KSrHfBiO6 (P4/nmm) by PBEsol → density 7.147 g/cm³, mean distance to the nearest neighbour 2.218 Å, lattice constant a 5.868 Å, lattice constant c 8.236 Å
GeSi2O6 (C222), pressurized to 12 GPa by HSE06 → calculated band gap 6.4 eV
B2 LiHg by PBE → density of states within about 0.2 eV of the Fermi level 0.316 states/eV per atom, mean Fermi velocity 11.49 10⁵ m/s
PbGe (F-43m) by PBE → volume 33 Å³/atom
VZrC2 (P4/nmm) by SevenNet-l3i5 (machine-learned potential) (remark: without LO-TO splitting) → top optical phonon 806 cm-1
2H-gallium(III) phosphide, +1.5% uniaxial deformation along [1-100], cell otherwise fixed by PET-OMAD-S (machine-learned potential) → energy relative to the unstrained cell 1.968 meV/atom, uniaxial stress, positive in tension 2.056 GPa
HfZr3S2Se6 (Pm), -1.5% uniaxial strain along [010] by SevenNet-0+D3(BJ) (machine-learned potential) → volume 23 Å³/atom
CsCl-type cobalt monoaluminide by r2SCAN → volume 11 Å³/atom